Simulation summary

With r²SCAN, we obtain for Ag3F4 (space group P63/m) a percent change in lattice parameter a per 1% change in volume of 0.44 and a percent change in lattice parameter c per 1% change in volume of 0.13.
With r²SCAN, we obtain for MnNaAs (space group P4/nmm) (remark: without LO-TO splitting) a highest Γ-point phonon frequency of 248 cm-1.
With r²SCAN, we obtain for C40 NbGe2 a T_c assuming an effective Coulomb repulsion μ* of 0.10 of 7.9 K and a T_c assuming an effective Coulomb repulsion μ* of 0.16 of 4.1 K.
With r²SCAN, we obtain for Na2LiAlP2 (space group Cmce) a √⟨u²⟩ per Cartesian component for Na at 0 K of 0.073 Å, a √⟨u²⟩ per Cartesian component for Li at 0 K of 0.085 Å, a √⟨u²⟩ per Cartesian component for Al at 0 K of 0.051 Å and a √⟨u²⟩ per Cartesian component for P at 0 K of 0.052 Å.
Calculations on NiTi2O5 (space group Cmcm) with r2SCAN+U yield a Ni-projected mean phonon frequency of 210 cm-1, a Ti-projected mean phonon frequency of 313 cm-1 and an O-projected mean phonon frequency of 439 cm-1.
Calculations on ZnMgSe2 (space group Pmc2_1) with HSE06 yield a high-frequency dielectric constant of 5.02, a refractive index n of 2.24, a n_max − n_min of 0.030, a normal-incidence reflectance below the band gap of 0.146 and an electronic polarizability of 13.3 Å³ per formula unit.
With r2SCAN + spin-orbit coupling, we obtain for holes in Ta4SrO11 (space group P6_322) a Seebeck coefficient (1e+18 cm⁻³ doping, 300 K) of 578 uV/K, a Seebeck coefficient (1e+19 cm⁻³ doping, 300 K) of 382 uV/K, a Seebeck coefficient (1e+20 cm⁻³ doping, 300 K) of 211 uV/K and a Seebeck coefficient (1e+21 cm⁻³ doping, 300 K) of 118 uV/K.
With r²SCAN, we obtain for Al3Tm (space group Pm-3m) a √⟨u²⟩ per Cartesian component for Tm at 0 K of 0.030 Å and a √⟨u²⟩ per Cartesian component for Al at 0 K of 0.054 Å.
With r2SCAN and HSE06, we obtain for TaBa2O5 (space group Pnma) a wavenumber ν̃ of the most intense IR line of 650 cm-1, an integrated molar absorption coefficient of the strongest IR band of 899 km/mol, a total infrared absorption intensity of 5475 km/mol and a highest polar longitudinal optical phonon frequency of 807 cm-1.
With r2SCAN+rVV10, we obtain for AuMgRbSe2 (space group Cmme) an average on-site force constant of Rb of 20 N/m, an average on-site force constant of Mg of 90 N/m, an average on-site force constant of Au of 105 N/m and an average on-site force constant of Se of 111 N/m.
With r2SCAN+rVV10, we obtain for MgSr2SbAs (space group Cmc2_1) a √⟨u²⟩ per Cartesian component for Sr at 298 K of 0.108 Å, a √⟨u²⟩ per Cartesian component for Mg at 298 K of 0.106 Å, a √⟨u²⟩ per Cartesian component for Sb at 298 K of 0.095 Å and a √⟨u²⟩ per Cartesian component for As at 298 K of 0.102 Å.
Calculations on HfSi2O6 (space group C2/c) with r²SCAN yield an atomic volume of 13 Å^3/atom.
Calculations on YBaSe2F (space group P4/mmm) with r2SCAN + spin-orbit coupling yield a relaxation-time-normalized electrical conductivity of the undoped crystal at 900 K of 2.3e-05 ×10¹⁸ per Ω m s.
With r2SCAN and r2SCAN+rVV10, we obtain for Ba2GeS5 (space group Cm) a refractive index for light polarized at θ = 68° from z and φ = 0° from x of 2.193, a refractive index for light polarized at θ = 22° from z and φ = 180° from x of 2.238 and a refractive index for light polarized along the b axis of 2.254.
With r2SCAN+U, we obtain for NiMgGe2O6 (space group C2/c) (evaluated at temperature T = 300 K) a median heat-carrier MFP of 55 nm, a median group velocity v_g of the heat carriers of 3.2 km/s and a median τ of heat-carrying phonons of 15 ps.
With r2SCAN+U and HSE06, we obtain for CoTi3Sn2(PO4)6 (space group P1) (remark: signs depend on the cell's orientation) a piezo coefficient d31 of -2.7 pC/N, a piezo coefficient d32 of -1.8 pC/N, a piezo coefficient d33 of -4.1 pC/N, a piezo coefficient d34 of -0.5 pC/N, a piezo coefficient d35 of 1.1 pC/N and a piezo coefficient d36 of 0.0 pC/N.
With r2SCAN + spin-orbit coupling, we obtain for MgCuYSe3 (space group P2_1/m) (remark: The undoped crystal's own electrons and holes change the coefficient by 10 μV/K or more up to 10¹⁸ per cm³ at 900 K, and the second set's often at heavier doping and lower temperature too. Those values hang on the gap, and on giving electrons and holes the same relaxation time. r2SCAN usually makes a gap too narrow. HSE06 gives these bands a gap of 1.54 eV) a thermoelectric power of the undoped crystal along its lowest-resistivity direction at 600 K of 104 uV/K, a thermoelectric power of the undoped crystal along its lowest-resistivity direction at 900 K of 40 uV/K, an intrinsic Seebeck coefficient along the second most conductive axis at 600 K of -816 uV/K, an intrinsic Seebeck coefficient along the second most conductive axis at 900 K of -594 uV/K, an undoped Seebeck coefficient along the third-best conducting direction at 600 K of -882 uV/K and an undoped Seebeck coefficient along the third-best conducting direction at 900 K of -575 uV/K.
With r2SCAN + spin-orbit coupling, we obtain for ZrCu2Te3 (space group C2/m) (remark: The undoped crystal's own electrons and holes change the coefficient by 10 μV/K or more up to 10¹⁹ per cm³ at 300 K, up to 10²⁰ at 600 K and up to 10²⁰ at 900 K, and the second set's often at heavier doping and lower temperature too. Those values, of which some even have their sign reversed, hang on the overlap, and on giving electrons and holes the same relaxation time. r2SCAN can close a real gap. HSE06 gives these bands a gap of 0.19 eV) a thermoelectric power of the undoped crystal along its lowest-resistivity direction at 300 K of -12 uV/K, a thermoelectric power of the undoped crystal along its lowest-resistivity direction at 600 K of -20 uV/K, a thermoelectric power of the undoped crystal along its lowest-resistivity direction at 900 K of -27 uV/K, an intrinsic Seebeck coefficient along the second most conductive axis at 300 K of 20 uV/K, an intrinsic Seebeck coefficient along the second most conductive axis at 600 K of 7 uV/K and an intrinsic Seebeck coefficient along the second most conductive axis at 900 K of 13 uV/K.
Calculations on holes in Ba(OH)I (space group Pnma) with r2SCAN + spin-orbit coupling yield a maximum power factor divided by relaxation time at 300 K of 9.1 ×10¹⁰ W/(m K² s), a maximum power factor divided by relaxation time at 600 K of 22 ×10¹⁰ W/(m K² s) and a maximum power factor divided by relaxation time at 900 K of 29 ×10¹⁰ W/(m K² s).
Calculations on KBrF4 (space group I4/mcm) with r²SCAN yield a F_vib(50 K) of 40 meV/atom, a F_vib(100 K) of 36 meV/atom, a F_vib(200 K) of 17 meV/atom, a F_vib(298 K) of -11 meV/atom, a F_vib(600 K) of -139 meV/atom and a F_vib(1000 K) of -366 meV/atom.
With r²SCAN, we obtain for Rb2NaHoF6 (space group I4/m) an ω_max of 506 cm-1, a mean phonon frequency of 188 cm-1, a Debye temperature Θ_D based on the mean phonon frequency ⟨ω⟩ of 360 K, a width of the widest forbidden frequency range between phonon bands of 119 cm-1, a zero-point energy (ZPE) of 34.9 meV/atom and a specific heat capacity at constant volume c_V (T = 298 K) of 0.480 J/g·K.
With HSE06 + spin-orbit coupling, we obtain for holes in TaLi2O3 (space group C2/m) a Seebeck coefficient (1e+18 cm⁻³ doping, 300 K) of 595 uV/K, a Seebeck coefficient (1e+19 cm⁻³ doping, 300 K) of 398 uV/K, a Seebeck coefficient (1e+20 cm⁻³ doping, 300 K) of 208 uV/K and a Seebeck coefficient (1e+21 cm⁻³ doping, 300 K) of 71 uV/K.
With r2SCAN+U, we obtain for NiPr2O4 (space group P4_2/ncm) an ω_max of 704 cm-1, a mean phonon frequency of 289 cm-1, a Debye temperature Θ_D based on the mean phonon frequency ⟨ω⟩ of 554 K, a width of the widest forbidden frequency range between phonon bands of 9 cm-1, a zero-point energy (ZPE) of 53.7 meV/atom and a specific heat capacity at constant volume c_V (T = 298 K) of 0.359 J/g·K.
With HSE06 + spin-orbit coupling, we obtain for Ca3SbAs (space group Pmmn) a relaxation-time-normalized electrical conductivity of the undoped crystal at 600 K of 3.9e-05 ×10¹⁸ per Ω m s and a relaxation-time-normalized electrical conductivity of the undoped crystal at 900 K of 0.0038 ×10¹⁸ per Ω m s.
Calculations on GaZn2O2N (space group Cmc2_1) with r²SCAN yield a NLO coefficient d_powder of 3.50 pm/V, a maximum SHG coefficient d for parallel pump and harmonic polarizations of 6.78 pm/V and a Miller coefficient of 0.069 pm/V.
Calculations on PbO (space group Aem2) with r2SCAN+rVV10 (remark: has imaginary modes) yield a wavenumber of the most imaginary phonon mode of -120 cm-1, an ω_max of 533 cm-1 and a highest LO phonon frequency at Γ of 532 cm-1.
Calculations on In8CoY2 (space group P4/mmm) with r²SCAN yield a r.m.s. amplitude of thermal vibration of Y along the c-axis at T = 298 K of 0.087 Å, a √⟨u_⊥c²⟩ of Y at 298 K of 0.083 Å, a r.m.s. amplitude of thermal vibration of Co along the c-axis at T = 298 K of 0.096 Å, a √⟨u_⊥c²⟩ of Co at 298 K of 0.082 Å, a r.m.s. amplitude of thermal vibration of In along the c-axis at T = 298 K of 0.096 Å and a √⟨u_⊥c²⟩ of In at 298 K of 0.098 Å.
With r2SCAN+rVV10, we obtain for RaPH (space group R3m) a F_vib(50 K) of 78 meV/atom, a F_vib(100 K) of 73 meV/atom, a F_vib(200 K) of 53 meV/atom, a F_vib(298 K) of 23 meV/atom, a F_vib(600 K) of -102 meV/atom and a F_vib(1000 K) of -322 meV/atom.
Calculations on PaBr4 (space group I4_1/amd) with r2SCAN+rVV10 and HSE06 (remark: has imaginary modes) yield a highest polar longitudinal optical phonon frequency of 213 cm-1.
With r²SCAN, we obtain for In3S4 (space group Fd-3m) (evaluated at temperature T = 300 K) (remark: metallic, and in good metals electrons carry most of the heat; the lattice part leaves out scattering by electrons, so may be too high) a Wiedemann–Franz electronic thermal conductivity at 300 K of 5.0 W m⁻¹ K⁻¹, a lattice thermal conductivity κ_L of 1.0 W m⁻¹ K⁻¹, a lattice contribution to thermal conductivity in the isotopically pure limit of 1.0 W m⁻¹ K⁻¹, a κ_lat (grain size 100 nm) of 0.91 W m⁻¹ K⁻¹, a lattice contribution to the thermal diffusivity of 0.62 mm²/s, a constant-volume heat capacity of 1.62 MJ/(m³ K) and a heat-capacity-weighted anharmonic linewidth (% of frequency) of 6.8.
Calculations on Ga2Se3 (space group I41md) (at 300 K) with r2SCAN+rVV10 yield an upper cut-off frequency enclosing 50% of the integrated spectral thermal conductivity κ(ω) for 100 nm grains of 41 cm-1 and an upper cut-off frequency enclosing 90% of the integrated spectral thermal conductivity κ(ω) for 100 nm grains of 144 cm-1.
With r2SCAN + spin-orbit coupling, we obtain for ZnHg3S4 (space group P-43m) (remark: The undoped crystal's own electrons and holes change the coefficient by 10 μV/K or more up to 10¹⁹ per cm³ at 600 K and up to 10¹⁹ at 900 K, and the second set's often at heavier doping and lower temperature too. Those values, of which some even have their sign reversed, hang on the gap, and on giving electrons and holes the same relaxation time. r2SCAN usually makes a gap too narrow. HSE06 gives these bands a gap of 1.04 eV) an intrinsic Seebeck coefficient at 300 K of -544 uV/K, an intrinsic Seebeck coefficient at 600 K of -243 uV/K and an intrinsic Seebeck coefficient at 900 K of -151 uV/K.